Simulation summary

r²SCAN predicts that interstitial P in bixbyite diindium trioxide (charge state +5) has a d_NN(P–O) of 1.53 Å, a d(P–O) for the 2nd closest O atom of 1.54 Å and a P–O distance (3rd to 4th nearest O atoms) of 1.55 Å.
r²SCAN molecular dynamics gives the recoil ejection of Si2HCl3 from the surface of clean Si(100)-p(2×2) (buckled dimers) + 6.8 HCl/nm² (T = 0 K, supercell area 1.18 nm², one trajectory following a 23.22 eV outward normal recoil of the whole Si2HCl3 species, with its Si atom 3.16 Å deeper than the topmost atom and 2 Si–Si bonds to the surface) a pull-back force on Si2HCl3 at 9.87 fs of 2.89 eV/Å, a pull-back force on Si2HCl3 at 20.24 fs of 3.59 eV/Å, a pull-back force on Si2HCl3 at 30.69 fs of 3.46 eV/Å, a pull-back force on Si2HCl3 at 41.23 fs of 2.45 eV/Å, a pull-back force on Si2HCl3 at 51.91 fs of 1.49 eV/Å and a pull-back force on Si2HCl3 at 64.59 fs of 0.65 eV/Å.
r²SCAN on r²SCAN+rVV10 geometries predicts that a surface Ta atom (bonded to 5 N, and to Br of the adsorbate; 0.5 Å below the adsorbate-free surface's top heavy atom; one of 2 alike) beside reacted Br2 (split into 2 × Br (on Ta)) on clean, distorted cubic TaN(100) surface (at a coverage of 0.65/nm²) (remark: the thin slab distorts; the surface is metastable, as it has a lower form; other products may be lower) has a Bader atomic charge q(Ta) in the electronic ground state of 1.94 e and a net Bader charge of the core-ionized tantalum atom, core-hole charge included of 1.43 e.
RPBE on rescaled rev-vdW-DF2 geometries gives subsurface interstitial N under the Al-terminated θ-CuAl2(001) surface (the most weakly bound atom of an adsorbed layer of 9.6 N atoms/nm² (7 per cell), with the others left on the surface, most stable site 2.15 to 5 Å deep) (remark: the same calculation in rev-vdW-DF2 missed its lab check on pure metals; the layer reconstructs the surface, and other reconstructions may be lower; a whole plane shifted sideways, so it may depend on the slab's size; metastable, as a structure with another adatom moved lies lower; reference state: metastable, as a structure with another adatom moved lies lower) an energy relative to adsorbed N of -0.37 eV.
HSE predicts that N on O's site next to Y on Zr's site in monoclinic ZrO2 (P21/c) (charge -1, spin 1/2, on the O site with 4 Zr at a mean 2.21 Å, about C1 symmetry, nucleus: O with 3 Zr at 2.05 to 2.17 Å, 2.85 Å from the atom with the most spin) (remark: this charge is never the stable one) has a spin-up minus spin-down p occupation in the atom's PAW sphere of 0.023 electrons.
LDA predicts that lanthanum-doped Hf0.25Zr0.75O2, antipolar orthorhombic phase (Pbca), 12.5% of cation sites doped, 3.12% of oxygen sites vacant as compensation (unstressed, disorder represented by a single Zr21Hf7La4O62 quasirandom cell) (remark: not checked against measurements; the polar phase is strongly distorted) has an energy referenced to the polar Pca21 structure of 7.0 meV per formula unit.
rev-vdW-DF2 gives the band of the torsion of OH bonded to Si (one mode per cell) at the reacting site after the step O-Si(SiCl3)Cl2* + H2O → O-Si(SiCl3)Cl(OH)* + HCl (earlier: Si2Cl6 binds at O-H and loses Cl as HCl; SiCl3 = trichlorosilyl) on OH-terminated amorphous InGaZnO4 (6.9 OH nm⁻²) (A_cell = 1.2 nm²) (remark: not checked against measurements; one small patch, and a learned potential made the glass; the product may have lower forms) an IR intensity per cell from the dynamic dipole normal to the surface of 2.1 km/mol.
HSE06 ΔSCF on r²SCAN geometries predicts that a Ga atom (with a share of the trapped electrons; neighbours O at 1.88, 1.94, 2.11 and 2.24 Å; nearest metal Ga at 2.46 Å; 1.87 Å from the defect) at an O vacancy (charge 0; the missing O was bonded to 3 Ga; nearest metals Ga at 1.5 Å, Ga at 1.9 Å, Ga at 2.2 Å, Ga at 3.1 Å and Zn at 3.4 Å) in amorphous Ga-Zn oxide (Ga:Zn = 2:1) (remark: not checked against measurements; a learned potential made the glass; includes a lasting rearrangement of the glass) has a Ga 2p BE shift vs. mean Ga BE of the defect-free film of -0.47 eV.
LAK on r²SCAN geometries predicts that a Ga atom (with a share of the trapped electrons; neighbours O at 1.84, 1.91 and 1.94 Å; nearest metal Ga at 2.47 Å; 2.56 Å from the defect) at interstitial H (charge -1; as a hydroxyl; nearest metals Zn at 2.4 Å, Zn at 2.5 Å, Ga at 2.6 Å, Zn at 2.7 Å and Ga at 3.2 Å) in amorphous Ga-Zn oxide (Ga:Zn = 1:2) (remark: such values missed their lab check; a learned potential made the glass; the structure isn't a minimum in HSE06; metals trap two of the electrons, and in HSE06 such forms are almost never as stable as charge +1; includes a lasting rearrangement of the glass) has a quadrupole interaction constant C_Q of the ⁷¹Ga nucleus of -23.1 MHz and an electric field gradient asymmetry parameter of 0.84.
r²SCAN+rVV10 predicts that Nb/Mo(110), single adatom at a close-packed step (remark: the slab's magnetism may be an artefact) has a minimum Mo distance at the step's foot of 2.48 Å, a net Bader charge at the bottom of the step of 0.36 e and a magnitude of the Hirshfeld spin moment at the step's foot of 0.01 Bohr magnetons.
r²SCAN ΔSCF on r²SCAN+rVV10 geometries predicts that a Cl atom (bonded to S; accepting an H bond from O; one of 2 alike) of intact adsorbed SOCl2 on amorphous HfO2 with 6.7 OH per nm² (coverage 0.84 per nm²) (remark: its lab check passed, but had no case like this; one small patch, and a learned potential made the glass; at best metastable, as a reacted form is lower; less sure, as electrons probably drifted into a level that the hole pulls down) has a Cl 2p3/2 BE (vs. E_vac of the adsorbate-free surface, one-point calibration to experiment) of 204.46 eV.
PBEsol on HSE06 geometries gives the Ca-Ge pair (Ca_Al–Ge_Al) in wurtzite aluminium nitride (P63mc, #186) (charge +1, spin 1/2, about C1 symmetry, nucleus: N with 3 Al at 1.90 to 1.94 Å and 1 Ca at 2.21 Å, with the most spin) a ¹⁴N isotropic hyperfine coupling constant of 15.7 MHz, a dipolar hyperfine coupling T of ¹⁴N (A∥ = A_iso + 2T) of 26.3 MHz, a ¹⁴N quadrupole coupling constant e²qQ/h of 3.42 MHz and a Voronoi spin population of the atom of 0.559 electrons.